Calculated properties

## CoCdSb2S2 (Pm)
rev-vdW-DF2 results
density of states within about 0.4 eV of the Fermi level: 0.329 states/eV per atom

## tetragonal dinickel boride (I4/mcm, #140)
DFT (LDA) results
density of states within about 0.4 eV of the Fermi level: 0.617 states/eV per atom

## tetragonal TiHfCN (P4mm, #99), Zr_Hf defect (next to 4 C and 2 N), 25% Zr doping
DFT (r2SCAN) results
density of states within about 0.4 eV of the Fermi level: 0.253 states/eV per atom

## rock-salt vanadium monocarbide (Fm-3m, #225), Ti_V defect, site fraction 1/16
SCAN results
density of states within about 0.4 eV of the Fermi level: 0.531 states/eV per atom

## Zr3Mo3Bi2 (R32), neutral Bi vacancy, 32-atom cell
DFT (PBE) results
density of states within about 0.4 eV of the Fermi level: 0.862 states/eV per atom

## B2 TiRu (Pm-3m, #221), W_Ti defect, 6.25% W doping
DFT (PBE) results
density of states within about 0.4 eV of the Fermi level: 0.386 states/eV per atom

## MnP-type PtGe (Pnma)
optB88-vdW results
density of states within about 0.4 eV of the Fermi level: 0.292 states/eV per atom

## NbSSe, sheet, with +1% equibiaxial strain applied in the sheet plane
optB88-vdW results
remark: doubtful
density of states within about 0.4 eV of the Fermi level: 0.712 states/eV per atom

## NiAl2 (I4/mmm), Ga substituting for Al, 1 in 18
TPSS results
density of states within about 0.4 eV of the Fermi level: 0.278 states/eV per atom

## trigonal Ba₃TiNb₂O₉ (P-3m1, #164)
DFT (PBE) results
density of states within about 0.4 eV of the Fermi level: 0.243 states/eV per atom
energy of mixing from BaTiO3 and BaNbO3 in the Pm-3m structure: -20.50 meV/atom

## ZrTaC2 (P4/mmm), under -1.6% of biaxial strain in the (001) plane
DFT (PBE) results
density of states within about 0.4 eV of the Fermi level: 0.251 states/eV per atom

## orthorhombic FeCoB (Ima2, #46), neutral Co_Fe defect, +1.5% biaxial strain in the (001) plane ({100} in the parent tetragonal cell), 24-atom supercell
DFT (PBEsol) results
density of states within about 0.4 eV of the Fermi level: 0.860 states/eV per atom
spin polarisation near the Fermi level: -36.11 %
net spin moment of the cell: 22.74 μB
largest spin moment on one atom: 1.959 μB

## orthorhombic W₄Ni₃ (Fmm2, #42), Mn_W defect (site 4 of 4), 6.25% Mn doping
DFT (PBE) results
density of states within about 0.4 eV of the Fermi level: 0.863 states/eV per atom
spin polarisation near the Fermi level: 2.70 %
net spin moment of the cell: 2.299 μB
largest spin moment on one atom: 2.324 μB

## monoclinic HfZrNb₂O₈ (Pm, #6), neutral V_O defect (next to 2 Nb and 1 Zr), supercell of 24 atoms
DFT (PBEsol) results
density of states within about 0.4 eV of the Fermi level: 0.416 states/eV per atom

## trigonal TiV₃Al₂C₂ (P3m1, #156), Cd_Al defect (next to 6 Al and 6 V), site fraction 1/8
r2SCAN+SOC results
density of states within about 0.4 eV of the Fermi level: 0.492 states/eV per atom

## cubic Cr₂VO₄ (Fd-3m, #227)
DFT (PBEsol) results
density of states within about 0.4 eV of the Fermi level: 0.507 states/eV per atom
spin polarisation near the Fermi level: 53.48 %
largest spin moment on one atom: 2.868 μB

## rhombohedral BeGeAs₂ (R3m, #160), Sb_Ge defect, site fraction 1/7
DFT (r2SCAN) results
density of states within about 0.4 eV of the Fermi level: 0.109 states/eV per atom

## Nb₂CS₂, sheet
DFT (PBE) results
remark: doubtful
density of states within about 0.4 eV of the Fermi level: 0.269 states/eV per atom

## trigonal ZrPtSSe₃ (P3m1, #156), I_S defect, site fraction 1/4
rev-vdW-DF2 results
remark: doubtful
density of states within about 0.4 eV of the Fermi level: 0.244 states/eV per atom

## Zr3Ag (Pm-3m)
DFT (PBEsol) results
density of states within about 0.4 eV of the Fermi level: 1.218 states/eV per atom

## four-layer hexagonal barium ruthenium trioxide, In_Ru defect, site fraction 1/8
DFT (PBEsol) results
density of states within about 0.4 eV of the Fermi level: 0.580 states/eV per atom

## tetragonal Mg₂Ag (I4/mmm, #139), Sn_Mg defect, site fraction 1/18
DFT (r2SCAN) results
remark: doubtful
density of states within about 0.4 eV of the Fermi level: 0.258 states/eV per atom

## SnGe3 (P3m1)
DFT (PBEsol) results
density of states within about 0.4 eV of the Fermi level: 0.110 states/eV per atom

## MnTiP2 (P-3m1), Se substituting for P, 25% Se
DFT (PBEsol) results
density of states within about 0.4 eV of the Fermi level: 0.710 states/eV per atom
spin polarisation near the Fermi level: -19.68 %
net spin moment of the cell: 5.561 μB
largest spin moment on one atom: 2.798 μB

## FeRu (C2/m)
DFT (PBE) results
density of states within about 0.4 eV of the Fermi level: 1.129 states/eV per atom

## Sn2Si4C3Ge3 (P3m1), neutral Sn vacancy (4-fold site), 36-atom cell
SCAN results
density of states within about 0.4 eV of the Fermi level: 0.223 states/eV per atom

## orthorhombic Hf₃ZrC₂N₂ (Pmm2, #25), O_N defect (next to 6 Hf), 25% O doping
DFT (PBEsol) results
density of states within about 0.4 eV of the Fermi level: 0.222 states/eV per atom

## trigonal CrMo₃C₂N₂ (P-3m1, #164)
DFT (PBEsol) results
remark: doubtful
density of states within about 0.4 eV of the Fermi level: 0.387 states/eV per atom

## rock-salt tin monoarsenide
DFT (PBE) results
remark: doubtful
density of states within about 0.4 eV of the Fermi level: 0.352 states/eV per atom

## orthorhombic LiB₄Ge (Pmmm, #47), Pb_Li defect, site fraction 1/4
MS2 results
density of states within about 0.4 eV of the Fermi level: 0.246 states/eV per atom

## Ta3Mo3N4 (P4mm), O substituting for N (site 4 of 4), 25% O
DFT (r2SCAN) results
density of states within about 0.4 eV of the Fermi level: 0.309 states/eV per atom

## monoclinic TaW₂MoSi₈ (P2/m, #10), neutral Bᵢ defect, supercell of 24 atoms
LAK results
density of states within about 0.4 eV of the Fermi level: 0.151 states/eV per atom